* C-type Y2O3, Y-site Al (Al_Y), site 8a at 0 0 0: r2SCAN with HSE06 band edges (remark: further charges may be stable) transition level above valence band (+1/0) 1.07 eV, transition level below conduction band (+1/0) 4.58 eV